Relaxed structures from a DFT study of Ti substituting for Ni at the coincidence interface of Si-terminated NiSi2(111) with O-terminated α-quartz SiO2(0001)

They can include metastable forms and reference structures, such as a clean host or a free molecule. Learned potentials proposed many of the starting structures, and made any amorphous part.

A periodic cell (Ni36O48Si94Ti), relaxed in r2SCAN with the first 33 atoms held:
179
Lattice="9.52 3.2978 0 -7.616 6.5957 0 -0.1953 -0.3357 27.5296" pbc="T T T"
Si -4.753 6.442 22.61
Si -0.022 7.899 22.603
Si -1.244 3.285 22.786
Si 3.394 4.51 22.949
O 3.27 1.289 23.214
O 0.032 6.485 23.381
O -1.68 4.636 23.582
O -0.311 2.35 23.738
O 7.643 2.522 23.679
O -5.038 5.407 23.823
O 2.839 5.8 23.769
O 3.867 3.497 24.172
Si -0.934 5.776 24.534
Si 3.783 1.877 24.675
Si 0.15 2.378 25.323
Si 2.154 5.787 25.291
Si 0.15 8.963 25.319
Si -5.512 5.615 25.396
Si 5.957 5.669 25.535
Ni -1.815 7.686 25.906
Ni 2.075 1.288 26.141
Ni 4.016 4.518 26.146
Ni 0.282 4.607 26.116
Ni 2.062 7.893 26.2
Ni -1.741 1.216 26.251
Ni -3.65 4.499 26.314
Si 5.871 3.309 26.742
Si 0.188 0.184 26.756
Si 2.116 3.443 26.841
Si -1.652 3.479 26.819
Si -3.659 6.703 26.821
Si 3.953 6.721 26.774
Si 0.157 6.785 26.802
Si -1.555 8.15 0.717
Si 4.178 4.84 0.843
Si 0.411 4.914 0.846
Si -1.535 1.614 0.92
Si 2.283 1.62 0.858
Si 2.277 8.213 0.894
Si -3.387 4.927 0.964
Ni 6.085 3.75 1.63
Ni 4.196 7.061 1.634
Ni 0.367 0.533 1.685
Ni -1.482 3.808 1.715
Ni 2.284 3.805 1.733
Ni -3.432 7.123 1.699
Ni 0.363 7.124 1.674
Si 4.184 2.703 2.429
Si -5.349 5.999 2.366
Si -1.516 6.022 2.415
Si 2.266 6.013 2.409
Si 6.108 5.975 2.381
Si 0.374 9.311 2.413
Si 0.393 2.711 2.465
Si 6.068 3.812 3.948
Si 0.347 0.554 3.996
Si -1.514 3.829 4.009
Si 2.277 3.822 4.021
Si -3.435 7.122 3.984
Si 0.375 7.144 3.977
Si 4.167 7.111 3.959
Ni -5.368 6.022 4.677
Ni -1.513 6.037 4.741
Ni 6.077 6.012 4.708
Ni 0.373 2.738 4.825
Ni 4.183 2.71 4.767
Ni 7.97 2.76 4.756
Ni 2.263 6.041 4.76
Si -3.452 4.93 5.422
Si 2.273 1.592 5.532
Si 4.174 4.929 5.479
Si -1.524 8.224 5.529
Si 2.265 8.24 5.503
Si -1.565 1.665 5.565
Si 0.389 4.955 5.577
Si 4.178 2.681 7.083
Si 7.949 2.795 7.093
Si -5.377 5.967 7.074
Si -1.492 6.048 7.073
Si 5.983 6.093 7.126
Si 0.355 2.759 7.155
Si 2.35 6.1 7.171
Ni -3.408 5.015 7.641
Ni 4.165 4.821 7.727
Ni 2.272 1.592 7.828
Ni -1.518 8.227 7.839
Ni 2.186 8.32 7.765
Ni -1.581 1.712 7.879
Ni 0.386 4.97 7.896
Si 0.329 0.56 8.591
Si 2.278 3.812 8.565
Si 6.062 3.841 8.582
Si -3.417 7.115 8.581
Si 0.414 7.175 8.647
Si -1.61 3.922 8.689
Ni 4.118 7.089 8.763
Si -3.76 4.878 9.878
Si 4.199 5.077 10.037
Si 2.589 8.199 10.135
Si 2.373 1.581 10.171
Si -1.548 1.689 10.231
Si -1.425 8.233 10.195
Si 0.33 4.99 10.265
Ni 0.457 0.541 10.842
Ni 2.309 3.847 10.803
Ni 5.994 3.762 10.831
Ni -3.264 6.932 10.871
Ni 0.634 7.312 10.927
Ti -1.9 4.139 11.276
Si 0.367 2.776 11.517
Ni 4.442 7.101 11.456
Si 4.143 2.538 11.57
Si 2.34 6.011 11.616
Si 8.003 2.893 11.733
Si -5.301 6.077 11.721
Si -1.148 6.369 11.812
Si 6.189 5.636 11.985
Ni 4.099 4.757 12.473
Si -1.138 2.845 13.296
Si 4.114 6.613 13.702
Si 3.77 2.987 13.855
Si 8.1 3.923 13.895
Si -0.879 5.152 13.877
O 2.941 7.439 14.504
O -0.123 -0.029 14.629
O 2.326 2.943 14.636
O 0.608 5.018 14.57
O 4.714 1.917 14.666
O 5.352 6.483 14.785
O -1.791 6.054 14.861
O 6.839 4.108 14.951
Si 1.4 3.946 15.516
Si 2.212 8.539 15.452
Si -2.566 7.252 15.627
Si 6.108 5.366 15.705
O 0.843 7.959 16.082
O -3.906 6.564 16.183
O 0.349 3.027 16.351
O -2.301 2.954 16.473
O 2.359 4.804 16.503
O 5.017 4.655 16.648
O -6.34 5.704 16.645
O -1.665 7.804 16.845
Si -0.95 3.174 17.328
Si -4.942 6.114 17.324
Si -0.161 8.128 17.341
Si 3.638 4.63 17.489
O -0.866 4.663 17.938
O 7.491 3.007 18.007
O 3.53 3.203 18.22
O -4.423 4.815 18.15
O 2.436 0.765 18.311
O 0.276 7.032 18.438
O -0.984 2.082 18.506
O 3.676 5.856 18.521
Si -0.31 5.674 19.078
Si 3.007 2.004 19.167
Si 7.9 4.053 19.18
Si 4.325 7.16 19.219
O 3.114 7.998 19.85
O 0.924 5.017 19.896
O 4.272 1.514 20.043
O 1.757 2.523 20.042
O -1.584 6.05 19.983
O -0.46 0.148 20.092
O 6.601 4.398 20.099
O -4.142 3.394 20.345
Si 1.124 3.743 20.884
Si -2.453 7.055 20.887
Si 2.321 8.952 20.868
Si 5.894 5.402 21.171
O -0.364 3.47 21.441
O -3.472 6.073 21.691
O -6.119 6.473 21.749
O 1.298 8.011 21.691
O -1.418 7.948 21.771
O 4.621 4.741 21.929
O 2.133 3.99 22.107
O -2.593 2.537 22.325

A slab (Ni36O48Si94Ti), relaxed in r2SCAN with the first 33 atoms held:
179
Lattice="9.52 3.2978 0 -7.616 6.5957 0 0 0 39.83" pbc="T T F"
Si -4.753 6.442 14.971
Si -0.022 7.899 14.964
Si -1.244 3.285 15.147
Si 3.394 4.51 15.31
O 3.27 1.289 15.575
O 0.032 6.485 15.743
O -1.68 4.636 15.944
O 0.027 9.118 16.041
O -0.311 2.35 16.1
O 2.839 5.8 16.13
O -5.038 5.407 16.185
O 3.867 3.497 16.533
Si -0.934 5.776 16.896
Si 3.783 1.877 17.036
Si 0.15 2.378 17.685
Si 2.154 5.787 17.652
Si 0.15 8.963 17.681
Si -5.512 5.615 17.757
Si 5.957 5.669 17.897
Ni -1.815 7.686 18.267
Ni 2.075 1.288 18.502
Ni 4.016 4.518 18.508
Ni 0.282 4.607 18.478
Ni 7.779 4.514 18.612
Ni 2.062 7.893 18.561
Ni -3.65 4.499 18.675
Si 0.188 0.184 19.118
Si 5.871 3.309 19.104
Si 3.953 6.721 19.136
Si 2.116 3.443 19.202
Si -1.652 3.479 19.181
Si -3.659 6.703 19.183
Si 0.157 6.785 19.164
O 6.501 5.011 6.494
O -1.65 6.481 6.515
O 3 8.058 6.516
O 1.884 3.213 6.59
O 7.271 3.977 7.468
O 2.555 2.163 7.618
O 3.385 6.952 7.625
O -1.045 5.508 7.652
Si 6.283 5.108 8.092
Si -2.116 6.666 8.054
Si 2.558 8.286 8.055
Si 1.563 3.328 8.172
O -3.589 6.288 8.526
O 1.033 8.229 8.507
O 0.141 2.899 8.764
O 4.917 4.629 8.765
O -2.545 2.999 8.944
O -6.202 6.037 9.004
O -1.564 7.87 8.974
O 2.236 4.486 9.075
Si -4.745 6.308 9.646
Si -0.119 8.199 9.63
Si -1.129 3.182 9.721
Si 3.679 4.713 9.792
O -0.963 4.671 10.323
O 2.782 1.156 10.361
O 7.372 3.022 10.398
O 3.723 6.161 10.5
O -4.409 5.134 10.719
O 0.257 7.024 10.679
O -1.155 2.121 10.941
O 3.827 3.548 10.909
Si -0.329 5.703 11.398
Si 3.158 2.21 11.522
Si 4.381 7.229 11.519
Si 7.895 4.013 11.57
O 0.895 5.057 12.246
O 1.782 2.589 12.299
O 9.183 3.376 12.286
O -1.57 6.129 12.33
O 3.165 7.847 12.359
O 4.251 1.547 12.492
O 5.445 6.523 12.509
O 6.694 4.235 12.644
Si 1.129 3.764 13.205
Si 2.352 8.926 13.214
Si -2.46 7.067 13.275
Si 5.917 5.354 13.522
O -0.339 3.455 13.808
O 1.264 8.058 14.029
O -3.473 6.053 14.056
O -6.123 6.484 14.111
O -1.445 7.941 14.191
O 4.628 4.771 14.312
O 2.152 3.995 14.432
O -2.618 2.598 14.678
Si -1.741 7.787 20.62
Si 0.229 4.539 20.742
Si 4.002 4.474 20.738
Si 2.107 1.246 20.752
Si 7.818 4.534 20.819
Si 2.098 7.835 20.788
Si -3.567 4.55 20.857
Ni 5.908 3.387 21.52
Ni 4.017 6.691 21.527
Ni 0.205 0.145 21.587
Ni -1.667 3.431 21.605
Ni 2.107 3.434 21.616
Ni -3.616 6.738 21.597
Ni 0.181 6.742 21.565
Si 0.216 2.329 22.332
Si 4.007 2.325 22.305
Si -5.517 5.611 22.294
Si -1.696 5.642 22.311
Si 2.092 5.637 22.296
Si 5.926 5.605 22.283
Si 0.198 8.93 22.288
Si 5.898 3.423 23.841
Si 0.201 0.136 23.899
Si -1.687 3.439 23.901
Si 2.112 3.423 23.906
Si -3.605 6.708 23.888
Si 0.212 6.744 23.871
Si 4.008 6.71 23.858
Ni 4.015 2.305 24.631
Ni -5.511 5.591 24.642
Ni -1.677 5.64 24.644
Ni 2.107 5.64 24.647
Ni 5.909 5.624 24.617
Ni 0.186 8.951 24.62
Ni 0.203 2.335 24.675
Si 2.104 1.188 25.4
Si -3.588 4.522 25.401
Si 0.231 4.544 25.442
Si 4.011 4.517 25.379
Si 7.79 4.551 25.428
Si -1.692 7.83 25.414
Si 2.085 7.833 25.41
Si 3.999 2.243 26.95
Si 0.197 2.324 26.995
Si -1.623 5.651 26.971
Si 5.806 5.686 27.035
Si 0.168 8.974 26.956
Si -5.507 5.465 27.067
Si 2.214 5.687 27.065
Ni 4.012 4.367 27.634
Ni 2.079 1.159 27.677
Ni -3.455 4.585 27.672
Ni 7.786 4.569 27.727
Ni -1.679 7.835 27.729
Ni 1.974 7.888 27.684
Ni 0.253 4.531 27.75
Si 0.181 0.124 28.5
Si -1.663 3.441 28.542
Si 2.117 3.369 28.46
Si 5.908 3.435 28.51
Si -3.598 6.731 28.466
Si 0.203 6.727 28.547
Ni 4.004 6.712 28.519
Si 3.963 4.648 29.906
Si 2.118 1.197 30.018
Si -3.726 4.478 29.971
Si 2.269 7.741 30.007
Si 0.192 4.548 30.107
Si 7.842 4.467 30.056
Si -1.677 7.854 30.089
Ni 2.094 3.431 30.704
Ni -3.608 6.708 30.727
Ni 5.834 3.469 30.783
Ni -7.365 6.665 30.777
Ni 0.225 6.755 30.838
Ni -1.681 3.386 30.859
Ni 4.04 6.647 31.014
Si -1.704 5.693 31.53
Si 3.957 2.217 31.594
Si 0.217 8.95 31.629
Si 0.328 2.187 31.692
Si -5.465 5.61 31.662
Si 1.997 5.616 31.689
Si 6.014 5.661 31.66
Ti 4.038 4.493 32.654
Si 2.016 3.232 33.089
Si -1.473 2.25 33.172
Si 6.49 3.667 33.156
Si -2.537 4.265 33.152
Si 4.591 7.12 33.265
